r²SCAN+rVV10 gives a (100)-oriented surface of orthorhombic HfNiGe (Pnma, orthorhombic) (slab thickness = 6.4 Å) a DOS near EF (about ±0.2 eV) of 0.535 states/eV per atom.
TASK predicts that neutral antisite Al on the Y sublattice (Al(Y)) in cubic YScInAl (F-43m, cubic) (32-atom supercell) has a DOS near EF (about ±0.4 eV) of 0.462 states/eV per atom.
r²SCAN+SOC gives a neutral Pd-on-Se antisite (site 3 of 3) in Ta2PdSe6 (C2/m) (27-atom cell, from the pure elements) (remark: doubtful: it includes the strain energy of another functional's geometry) an E_f of 1.5 eV.
r²SCAN predicts that a (11-20)-oriented surface of rhombohedral B2PSb (R3m, rhombohedral) (slab thickness = 8.6 Å) has an average nearest-neighbour interatomic distance of 2.041 angstrom, a distance between the top and bottom atomic planes of the slab of 7.928 angstrom and a shortest interatomic distance d_min of 1.896 angstrom.
optB88-vdW predicts that the neutral Si vacancy (V(Si)) in monoclinic strontium calcium orthosilicate (P21/m, monoclinic) (28-atom supercell, referenced to the pure elements) (remark: doubtful: it includes the strain energy of another functional's geometry) has an E_f of 11.3 eV.
r²SCAN predicts that neutral antisite Ba on the Sr sublattice (Ba(Sr)) in rhombohedral BaSrPtZn (R3m, rhombohedral) (28-atom supercell) has an average outward displacement of the defect's nearest neighbors of 0.006 angstrom and a largest displacement of a host atom of 0.026 angstrom.
GGA-PBEsol gives Lu on the Nb site (Lu(Nb)) in A15 Nb3Au (1 of 24 replaced) an energy of substitution of 0.0 eV.
rVV10 gives a (110)-oriented surface of tetragonal MnAlSi (I4mm, tetragonal) (slab thickness = 6.4 Å) a work function φ of 4.5 eV.
HISS gives a (001)-oriented surface of orthorhombic Ca2AgN (Cmcm, orthorhombic) (slab thickness = 14.6 Å) a calculated bandgap energy of 0.0 eV.
r²SCAN gives Pb substituting for Ta in TaMo6 (R-3) (1 in 5) a DOS near EF (about ±0.4 eV) of 0.558 states/eV per atom.
HSE predicts that the neutral Ag vacancy (V(Ag)) (site 1 of 3) in orthorhombic La4PdAg3 (Pmm2, orthorhombic) (32-atom supercell, referenced to the pure elements) (remark: doubtful: it includes the strain energy of another functional's geometry) has an E_f of 0.9 eV.
r²SCAN predicts that Zr on the Ta site (Zr(Ta)) in hexagonal TaNbInC (P-6m2, hexagonal) (1 of 8 replaced) has a DOS near EF (about ±0.4 eV) of 0.401 states/eV per atom.
r²SCAN+rVV10 gives tetragonal Pb4SnTe5 (I4/mmm, tetragonal) an average volume per atom of 34 A^3/atom.
PBE0 gives La on the vanadium site (La(V)) in scheelite scandium orthovanadate (1 of 8 replaced) (remark: doubtful: the k-mesh, or the interpolation on it, may be too coarse) a calculated HOMO-LUMO energy gap ΔEHL of 0.760 eV.
M11 gives P substituting for S (5-fold site) in CsLiMgS2 (C2/m) (1 in 12) (remark: doubtful) a calculated largest gap near EF of 6.389 eV.
DFT-LDA predicts that the neutral Sb vacancy (V(Sb)) (site 4 of 5) in triclinic In7P2Sb5 (P1, triclinic) (28-atom supercell, referenced to the pure elements) (remark: doubtful: it includes the strain energy of another functional's geometry) has an E_f of 2.5 eV.